With r2SCAN, we obtain for Cu4Ga2MgMn (space group P4/mmm) a plasma frequency of 6.38 eV, a rms Fermi velocity of 9.29 ×10⁵ m/s, a resistivity times mean free path of 12.1 ×10⁻¹⁶ Ω m², a lowest plasma frequency of 5.80 eV, a highest plasma frequency of 6.65 eV and a resistivity times mean free path along best axis of 11.3 ×10⁻¹⁶ Ω m².
Calculations on Ge2Lu2Mg (space group P4/mbm) with r2SCAN yield a colour CIELAB (L*) of 76, a colour CIELAB (a*) of -1, a colour CIELAB (b*) of 1 and a colour CIELAB (C*) of 2.
With r2SCAN, we obtain for Ca3Ga8Pt3 (space group Immm) an interband ε2 (3 eV) of 14 and an interband ε2 (5 eV) of 6.3.
With r2SCAN, we obtain for Al3AuSn2Y3 (space group P-62m) an interband ε2 (0.5 eV) of 37, an interband ε2 (0.75 eV) of 15, an interband ε2 (1 eV) of 20, an interband ε2 (1.25 eV) of 33, an interband ε2 (1.5 eV) of 31 and an interband ε2 (2 eV) of 22.
Calculations on AuSeTe (space group P3m1) with r2SCAN+rVV10 yield a states at the Fermi level per eV per atom of its element (Au 5d) of 0.19, a states at the Fermi level per eV per atom of its element (Te 5s) of 0.016, a states at the Fermi level per eV per atom of its element (Te 5p) of 0.60 and a states at the Fermi level per eV per atom of its element (Se 4p) of 0.36.
With r2SCAN+rVV10, we obtain for CeAgBr6 (space group P-1) a band centre from the valence band top (filled shells, Br 4p) of -1.80 eV.
With HSE06, we obtain for CePdSe3Y (space group Cmcm) a calculated band gap of 1.07 eV.
Calculations on Al2Ba3Zn9 (space group Immm) with r2SCAN yield an interband ε2 (3 eV) of 12 and an interband ε2 (5 eV) of 3.6.
With r2SCAN, we obtain for AgAuTa (space group P4/nmm) a reflectance (450 nm) of 58 %, a reflectance (550 nm) of 60 %, a reflectance (633 nm) of 62 % and a reflectance (650 nm) of 63 %.
Calculations on Cl4K2Pb (space group Pbam) with r2SCAN+rVV10 yield a hole mass (along b) of 0.94 m_e, a hole mass (along c) of 2.7 m_e and a hole mass (along a) of 3.1 m_e.
Calculations on Y2CoNiGa4 (space group Amm2) with r2SCAN yield a states at the Fermi level per eV per atom of its element (Y 4d) of 0.65, a states at the Fermi level per eV per atom of its element (Co 3d) of 1.09, a states at the Fermi level per eV per atom of its element (Ni 3d) of 0.35, a states at the Fermi level per eV per atom of its element (Ga 4s) of 0.025 and a states at the Fermi level per eV per atom of its element (Ga 4p) of 0.30.
Calculations on C12H12Cl2N2O4S (space group P-1) with r2SCAN+rVV10 yield a nearest neighbours (H–N) of 1.04 Å, a nearest neighbours (C–H) of 1.08 Å, a nearest neighbours (C–C) of 1.38 Å, a nearest neighbours (O–S) of 1.46 Å and a nearest neighbours (C–Cl) of 1.72 Å.
Calculations on RhSnTh (space group P-62m) with r2SCAN yield a bulk modulus of 129 GPa.
With r2SCAN+rVV10, we obtain for Al2Ba2Bi3 (space group C2/m) a shear modulus of 14.2 GPa, a Young's modulus of 36.9 GPa, a Poisson ratio of 0.30, a density of 6.49 g/cm³, a hydrostatic bulk modulus of 30.8 GPa and a universal anisotropy index of 1.1.
Calculations on Li2ThSnS4 (space group P2/m) with r2SCAN yield a nearest neighbours (Li–S) of 2.74 Å, a nearest neighbours (Th–S) of 2.75 Å and a nearest neighbours (Sn–S) of 2.87 Å.
With r2SCAN+U, we obtain for FrCoF4 (space group P-1) a formation energy of -2.48 eV/atom.